Crystal  Symmetry  System  Functional  Energy of substitution [eV]
Sn6Ge5Si5  P3m1  Ga substituting for Ge (site 3 of 5), 1 in 15  r²SCAN  0.09